Simulation summary

InGaSe2 (space group C2/m), isolated sheet, 1L by HSE06+BSE → exciton binding energy (lowest direct state) 0.520 eV
Mg2GeO4 (space group Pbam), (010) surface, 4.5 Å film by HSE06+BSE → exciton binding energy (lowest direct state) 1.673 eV, EX (lowest bright state) 2.869 eV
(100) MgC2 surface (space group P42/mnm), t_film = 3.9 Å by G0W0+BSE → exciton binding energy (lowest direct state) 2.486 eV, EX (lowest bright state) 4.362 eV
AlSF (space group P3m1) by HSE06+BSE → exciton binding energy (lowest direct state) 1.057 eV, EX (lowest bright state) 5.000 eV, index of refraction at 589 nm (excitons included) 2.016
SrZnCl4 (space group I41/a) by HSE06+BSE → exciton binding energy (lowest direct state) 0.679 eV, EX (lowest bright state) 5.243 eV, index of refraction at 589 nm (excitons included) 1.913
(001) BeP2 surface (space group P41212), t_film = 8.5 Å by HSE06+BSE → exciton binding energy (lowest direct state) 0.667 eV, EX (lowest bright state) 2.028 eV
(110) beta-RbCuC2 surface, t_film = 6.3 Å by HSE06+BSE → exciton binding energy (lowest direct state) 1.845 eV, EX (lowest bright state) 1.681 eV
(110) NaPbIrH6 surface (space group F-43m), t_film = 5.2 Å by HSE06+BSE → exciton binding energy (lowest direct state) 1.219 eV, EX (lowest bright state) 2.095 eV
WMo2S6 (space group Cm), sheet, 1 layer by G0W0+BSE → exciton binding energy (lowest direct state) 0.509 eV, EX (lowest bright state) 2.084 eV
xenotime-type ScAsO4 by HSE06+BSE → exciton binding energy (lowest direct state) 0.581 eV, index of refraction at 589 nm (excitons included) 2.038
HfSnPtS6 (space group P312), sheet, 1 layer by HSE06+BSE → exciton binding energy (lowest direct state) 0.848 eV, EX (lowest bright state) 1.783 eV
(11-20) LiAuH2 surface (space group R-3m), t_film = 7.8 Å by HSE06+BSE → exciton binding energy (lowest direct state) 0.671 eV, EX (lowest bright state) 1.520 eV
4H-CdBr2, isolated sheet, 1L by G0W0+BSE → exciton binding energy (lowest direct state) 1.311 eV, EX (lowest bright state) 5.088 eV
(001) Rb2MgCl2Br2 surface (space group I4/mmm), t_film = 8.4 Å by HSE06+BSE → exciton binding energy (lowest direct state) 1.548 eV, EX (lowest bright state) 4.121 eV
Pt3NiO8 (space group R-3m), sheet, 1 layer by HSE06+BSE → exciton binding energy (lowest direct state) 1.122 eV, EX (lowest bright state) 1.370 eV
CaMgP2Se6 (space group R3), isolated sheet, 1L by HSE06+BSE → exciton binding energy (lowest direct state) 0.943 eV, EX (lowest bright state) 2.622 eV